DFT results

According to PBEsol on HSE06 geometries, a V(Ge) center in rutile germanium oxide [P4₂/mnm] (charge -2, spin 1, about Ci symmetry, nucleus: Ge with 6 O at 1.85 to 1.90 Å, 1.9 Å from the atom with the most spin, mean of 2 alike) has a germanium-73 quadrupole coupling constant (QCC) of 10.5 MHz and a N↑ − N↓ in the atom's Voronoi cell of -0.007 electrons.